Computed values

Compound  Symmetry  Method  Result
triclinic C6H18Cl4N2Pd  P-1, No. 2  r²SCAN+rVV10  NN N–H separation 1.03 Å; NN H–C separation 1.09 Å; NN H–Cl separation 2.22 Å; NN Pd–Cl separation 2.33 Å
TlBeInF4  P21/m  r2SCAN  NN Be–F separation 1.55 Å; NN In–F separation 2.32 Å; NN Tl–F separation 2.78 Å